r²SCAN+rVV10 predicts that tetragonal Ba$_2$OTe [No. 129] has a binding energy of the lowest exciton with the ions' screening of 0.0487 eV, a radius of the lowest exciton with the ions' screening of 12.6 Å, a share by which the ions weaken the binding of the lowest exciton, be it direct or indirect of 64 % and a phonon energy under which nine tenths of the ions' screening lies of 51 meV.
r²SCAN+rVV10 gives monoclinic ordered ZnTe$_{0.5}$S$_{0.5}$ [No. 8] a binding energy of the lowest exciton with the ions' screening of 0.0172 eV, a radius of the lowest exciton with the ions' screening of 41.2 Å, a phonon energy under which nine tenths of the ions' screening lies of 40 meV and a share by which the ions weaken the binding of the lowest exciton, be it direct or indirect of 46 %.
r²SCAN+rVV10 predicts that rhombohedral ordered Mg$_{0.8}$Hg$_{0.2}$S [No. 160] has a binding energy of the lowest exciton with the ions' screening of 0.0673 eV, a radius of the lowest exciton with the ions' screening of 13.9 Å, a phonon energy under which nine tenths of the ions' screening lies of 53 meV and a share by which the ions weaken the binding of the lowest exciton, be it direct or indirect of 48 %.
r²SCAN+rVV10 gives Sb3AsS6 [Pmc21] a binding energy of the lowest exciton with the ions' screening of 0.00307 eV, a radius of the lowest exciton with the ions' screening of 40.5 Å, a phonon energy under which nine tenths of the ions' screening lies of 39 meV and a share by which the ions weaken the binding of the lowest exciton, be it direct or indirect of 92 %.